Formula	Symmetry	System	Functional	Remark	Result
InSb	#216	yttrium replacing indium at the intrinsic stacking fault on the (111) plane, charge 0	PBEsol on rescaled r2SCAN geometries (VASP)	not checked against measurements	ΔE_seg (site adjacent to the fault plane, nearest position, negative = segregation favored) -0.118 eV
surface reaction AlCl4* → AlCl3* + Cl* on the Al-terminated γ-TiAl(110) surface	-	-	RPBE//rev-vdW-DF2	-	activation barrier relative to the adsorbed reactant 0.01 eV
GaAs	#216	primary As recoil, bonded to 4 Ga, 144-atom cell at 0 K, kicked along [1 0.08 0.09], 55° from pointing at a bonded neighbour, on a line that passes 1.5 Å from the Ga atom 4.5 Å ahead	r2SCAN molecular dynamics	not checked against measurements	displacement threshold energy Ed for creating a stable defect of any kind 13.7 eV; displacement threshold energy Ed for creating a Frenkel pair of any atom 13.7 eV
diamond cubic Si	-	interstitial B (B_i)	DD-RSH-CAM	-	r_min(B–Si), charge state q = -1 1.94 Å
SrTiO3/CaZrO3 superlattice (perovskite structure, (001) orientation)	-	1 and 1 cation planes in turn, stress-free	r2SCAN+rVV10	not checked against measurements	energy with respect to 0.5 SrTiO3 + 0.5 CaZrO3 in their perovskite phases 148.2 meV per formula unit
fcc copper (100) surface beneath a thin melt-quenched layer of SiC	-	layer of 45 atoms per nm², mean of 2 samples, 102 Å² surface cell	PBEsol + Boltzmann transport	the same calculation in r2SCAN missed its lab check; a learned potential made the layer	complement of the specularity parameter, 1 - p (0 for specular scattering) 0.966; thickness-normalised excess resistivity Δρ·d for one surface of a thick film 11.08 μΩ cm nm
the gas-phase protolysis WCl6 + CH3OH → W(CH3O)Cl5 + HCl	-	-	r2SCAN-D4//ωB97X-D3(BJ) (ωB97X-V for some structures)	the same calculation in ωB97M-V missed its lab check on activation energies; part of the path wasn't followed, so the barrier may be higher	enthalpy of the singlet transition state relative to the separated reactants at 298 K 57.4 kJ mol⁻¹
fifth intermediate in the aqueous cleavage of the Si-N bond of Si(NH2)2F-NHSiH3 (a cluster model of silicon nitride) by acid hydrolysis with H3O⁺	-	3 further explicit waters, etchant at 1 mol/L, associative path; at this point: adduct	B3LYP-D4/C-PCM	-	interatomic distance r(Si-N) for the bond to the departing group 1.962 Å